DFT results

orthorhombic C5 Ni1 Ti7 in Cmcm by r2SCAN meta-GGA → nickel electric field gradient (V_zz) -7.62 ×10²¹ V/m², nickel electric field gradient (EFG) asymmetry parameter 0.07, unsigned quadrupole coupling constant (QCC) of Ni 29.8 MHz, frequency of the uppermost Ni NQR line 14.9 MHz
cubic Ir1 Mg2 Ni1 in Fm-3m by r2SCAN meta-GGA → Drude plasma frequency 6.13 eV, Fermi-surface rms average of v_F 7.07 ×10⁵ m/s, ρ_0 × λ 9.87 ×10⁻¹⁶ Ω m²
orthorhombic Ag1 C2 N3 in Pnma by HSE06 hybrid DFT → calculated E_g (direct) 4.99 eV, calculated E_gap with SO coupling 4.67 eV
C36H30Cl4O2P2Ti in P-1 by r²SCAN+rVV10 → nearest-neighbour H–C distance 1.08 Å, C–C nearest-neighbor distance 1.39 Å, nearest-neighbour P–O distance 1.52 Å, nearest-neighbour Ti–O distance 1.93 Å, nearest-neighbour Ti–Cl distance 2.34 Å
cubic Ge1 Nb6 Pt1 in Pm-3 by r2SCAN meta-GGA → imaginary part of the interband dielectric function at 0.5 eV 113, imaginary part of the interband dielectric function at 0.75 eV 52, imaginary part of the interband dielectric function at 1 eV 56, imaginary part of the interband dielectric function at 1.25 eV 62, imaginary part of the interband dielectric function at 1.5 eV 48, imaginary part of the interband dielectric function at 2 eV 36
orthorhombic Ge1 Sb2 Te4 in Pbam by r²SCAN+rVV10 → hole effective mass along the c axis 0.25 m0, effective hole mass parallel to a 0.29 m0, b-axis hole effective mass 6.4 m0
monoclinic Np1 Rb2 S6 Tl3 in C2/m by r²SCAN+rVV10 → hole effective mass at 8° from the normal to the ab plane 1.1 m0, b-axis hole effective mass 2.4 m0, hole effective mass m_h* at 8° from [100] 3.0 m0
La3P2Se in P-3m1 by r²SCAN+rVV10 → cell volume per atom 27.8 Å³ per atom
orthorhombic Mn1 Rb2 S4 V1 in Fddd by r²SCAN+rVV10 → hull distance 45 meV per atom, cohesive energy per atom 4.09 eV/atom, theoretical density 3.09 g/cc
YScAs in I4/mmm by r2SCAN meta-GGA → cell volume per atom 22.4 Å³ per atom
tetragonal Ce3 N6 Ti2 in I4/mmm by r2SCAN meta-GGA → conduction-band effective mass 5.00 m0
orthorhombic B4 Pu1 W1 in Pbam by r2SCAN meta-GGA → Pu 6d electron count per atom (filled states) 2.4, band center ε_6d − E_F of occupied Pu states -4.46 eV, Pu 5f electron count per atom (filled states) 5.2, band center ε_5f − E_F of occupied Pu states -1.22 eV, W 5d electron count per atom (filled states) 4.6, band center ε_5d − E_F of occupied W states -3.46 eV